Computed values

When SrSc2HfO6 (Imm2) is calculated with r²SCAN+rVV10, the calculated electronic band gap is 4.41 eV.